First-principles data

At the r2SCAN+rVV10 level, HgGeSe [Cmme] shows a computed electronic band gap of 0.00 eV.
According to DFT (r2SCAN), Sr₄RhPd [C2/c] has a computed electronic band gap of 0.00 eV.
At the hybrid DFT (HSE06) level, Ba₂GeTe₄ [P2₁/m] shows a computed electronic band gap of 1.24 eV.
At the hybrid DFT (HSE06) level, Li₇TaO₆ [R3] shows a computed electronic band gap of 6.12 eV.
At the DFT (r2SCAN) level, SrPbGeO₅ [P-1] shows a computed electronic band gap of 1.89 eV.
According to hybrid DFT (HSE06), InGeSe [R-3m] has a computed electronic band gap of 0.57 eV.
According to hybrid DFT (HSE06), AgGaSnS₄ [I-4] has a computed electronic band gap of 1.92 eV.
At the hybrid DFT (HSE06) level, AgScTe₂ [P-42₁m] shows a computed electronic band gap of 1.02 eV.
According to DFT (r2SCAN), ScAlGe [Cmcm] has a computed electronic band gap of 0.00 eV.
According to DD-RSH-CAM with spin-orbit coupling, CsRbSe5 [P212121] has a computed electronic band gap of 2.09 eV.
At the hybrid DFT (HSE06) level, BaNd₂S₄ [Pnma] (remark: 4f levels left out) shows a computed electronic band gap of 2.47 eV.
At the G0W0 with spin-orbit coupling level, SrAlGeF [P3m1] shows a computed electronic band gap of 1.43 eV.
At the hybrid DFT (HSE06) level, scheelite-type yttrium arsenate [I4₁/a] shows a computed electronic band gap of 6.18 eV.
According to DD-RSH-CAM with spin-orbit coupling, Mg3Ta6O11 [P-3m1] has a computed electronic band gap of 1.50 eV.
At the hybrid DFT (HSE06) level, barium zincate [P3₁21] shows a computed electronic band gap of 3.94 eV.
According to an optimally tuned hybrid with spin-orbit coupling, GePo₂O₆ [P2₁/c] has a computed electronic band gap of 4.58 eV.
At the hybrid DFT (HSE06) level, ordered Ga₀.₂Al₀.₈Sb [R3m] shows a computed electronic band gap of 1.36 eV. Experiment gives Ga0.2Al0.8Sb (alloy, F-43m) a band gap of 1.49 eV (300 K, cast ingot, p-type 8.6e17 to 2.8e18 cm-3, optical).
At the hybrid DFT (HSE06) level, RaSrTi₂O₆ [I4mm] shows a computed electronic band gap of 3.36 eV.
At the DFT (r2SCAN) level, Sc2IrGa [Pmmm] (no spin) shows a computed electronic band gap of 0.00 eV.
According to DFT (r2SCAN), ScTi₂Sn [Cmcm] has a computed electronic band gap of 0.00 eV.
According to DD-r2SCANH with spin-orbit coupling, BaIn₂Te₄ [Cccm] has a computed electronic band gap of 1.77 eV.
At the DFT (r2SCAN) level, warwickite-type MgGaO(BO₃) shows a computed electronic band gap of 4.13 eV.
According to hybrid DFT (HSE06), Ag₂InGaS₄ [I-4] has a computed electronic band gap of 1.83 eV.
According to DFT (r2SCAN), baddeleyite-type scandium oxyfluoride has a computed electronic band gap of 5.04 eV.
According to r2SCAN+rVV10, Ni₄SnAs₃ [Imm2] has a computed electronic band gap of 0.00 eV.
According to G0W0 with spin-orbit coupling, KTlO₂ [R-3m] has a computed electronic band gap of 2.19 eV.
According to DD-RSH-CAM with spin-orbit coupling, CuZn₂AlSe₄ [I-42m] has a computed electronic band gap of 2.90 eV.
At the DD-r2SCANH with spin-orbit coupling level, gallium vanadate [I-4] shows a computed electronic band gap of 7.10 eV.
According to DFT (r2SCAN), La₃BiO₆ [P2₁/c] has a computed electronic band gap of 3.40 eV.
At the hybrid DFT (HSE06) level, CaTm₂O₄ [Pnma] (remark: 4f levels left out) shows a computed electronic band gap of 5.44 eV.
At the hybrid DFT (HSE06) level, Gd₄AsSe₃ [R-3m] shows a computed electronic band gap of 0.00 eV.
At the DD-r2SCANH with spin-orbit coupling level, Ca₄ZrN₄ [P-1] shows a computed electronic band gap of 2.68 eV.